Calculations on the transition state of the gas-phase protolysis RuCp2 + HBr → RuCpBr + CpH (singlet reaction channel) with ωB97X-D3(BJ) yield a magnitude of the imaginary frequency of 364 cm-1 and a total Hirshfeld charge on the first reactant's atoms of 0.55 e.